| Formula | Case | Functional | Remark | Net Mo growth per cycle (100 °C) [atoms/nm²] | Net Si growth per cycle (100 °C) [atoms/nm²] | Net Mo growth per cycle (200 °C) [atoms/nm²] | Net Si growth per cycle (200 °C) [atoms/nm²] | Net Mo growth per cycle (300 °C) [atoms/nm²] | Net Si growth per cycle (300 °C) [atoms/nm²] |
|---|---|---|---|---|---|---|---|---|---|
| thermal MoCl5/SiCl4/H2 ALD of MoSi2 on tetragonal MoSi2(110) with Mo/Si termination | doses: 10 Pa for 2 s then 100 Pa for 10 s then 100 Pa for 10 s, with 5 s purges | a mean-field microkinetic model on r2SCAN+rVV10//rev-vdW-DF2 (worse than guessing on published processes) | this model missed its lab check; no growth of MoSi2; that may be false, as this functional puts deposition too far uphill | 0.00 | -0.094 | 0.00 | 0.00 | 0.00 | 0.00 |